Computed values

We ran GGA-PBEsol on a Vac<sub>Mn</sub><sup>0</sup> center (11-fold site) in Mn<sub>7</sub>P<sub>4</sub> in No. 187 (33-atom supercell) and found that its electronic DOS in a window of about ±0.4 eV centered on the Fermi energy is 0.872 states/eV per atom, its spin polarization near E<sub>F</sub> is 0.52 %, its total spin magnetic moment of the cell is 33.54 μ_B and its largest on-site spin moment is 3.454 μ_B.